When zinc-blende Si0.5Ge0.5 is calculated with PBE, the theoretical energy gap is 0.61 eV. In the lab, Si0.5Ge0.5 (alloy, amorphous) shows an optical gap of 1.43 eV (film, hydrogenated a-Si,Ge:H, about 50 at.% Ge, magnetron sputtered, Tauc plot).

When WMoSe2Te2 (P21/m) (+1.5% uniaxial strain along [100]) is calculated with PBE+D3(BJ), the DOS within ~0.4 eV of E_F is 0.334 states/eV per atom, the E(ε) − E(0) is 2.286 meV/atom and the uniaxial stress (+ tensile, − compressive) is 2.077 GPa.

We ran PET-OMAD-S (machine-learned potential) on WReSeTe3 (Pm) (remark: doubtful: it includes the strain energy of another functional's geometry) and found that its formation enthalpy is -0.09 eV per atom.

When Mg3CTe (Pm-3m, No. 221) (+2.4% (001) biaxial strain) is calculated with PBEsol, the mass per unit volume is 3.848 g/cm³, the mean nearest-neighbour distance is 2.427 Å, the distance from magnesium to the closest atom in its first coordination shell is 2.199 Å, the distance from Mg to its farthest first-shell neighbor is 2.283 Å and the strain along the (001) plane normal is -1.398 %.

When ordered ZnS0.5Se0.5 (P-4m2, No. 115) ((001) plane strained biaxially by +1.5%, remaining dimensions unchanged) is calculated with Stillinger-Weber (force field) (remark: without LO-TO splitting), the highest optical phonon frequency at Γ is 428 cm-1.

When AgMgBO3 (P63/mmc) is calculated with r2SCAN+rVV10 (remark: doubtful), the hole effective mass (harmonic mean over directions) is 1.260 m_e.

When RbO4Cl (F-43m) is calculated with GW (G0W0@PBEsol), the theoretical direct gap E_g,dir is 8.543 eV.

When VSe (Cmcm) (at 4 GPa) is calculated with PBE, the magnetization M is 0.00 μB per atom.

When antiperovskite Fe3MnN (uniaxial strain ∥ [110]: -1%) is calculated with PBEsol (remark: doubtful), the DOS within ~0.2 eV of E_F is 1.284 states/eV per atom.

We ran PBE+D3 on B3N2P (Imm2, No. 44) and found that its V/N is 7.7 Å³/atom.

We ran LDA on VGaS4 (Cmmm, No. 65) (at 10 GPa) and found that its DOS within ~0.2 eV of E_F is 0.395 states/eV per atom.

When CaCsI2Br (Pmmm, No. 47) is calculated with GW (G0W0@LDA), the theoretical energy gap is 5.55 eV.

We ran PBEsol on TaNbO5 (P2/m) (-0.5% biaxial strain in the (010) plane) and found that its hole effective mass (harmonic mean over directions) is 1.751 m_e, its E(ε) − E(0) is 1.094 meV/atom and its direction-averaged in-plane stress σ_ip (positive for tension) is -2.478 GPa.

We ran PBE on ZnCa4O5 (I4/mmm, No. 139) (uniaxial strain ∥ [001]: +1.6%) (remark: doubtful) and found that its hole effective mass (harmonic mean over directions) is 1.090 m_e.

When Ni5Pt2Fe (P4/mmm, No. 123) (+0.75% (001) biaxial strain) is calculated with PBEsol, the V/N is 11.8 Å³/atom.

We ran SCAN on TiHfN (Cmmm, No. 65) (uniaxial strain ∥ [100]: -0.5%) and found that its theoretical energy gap is 0.00 eV.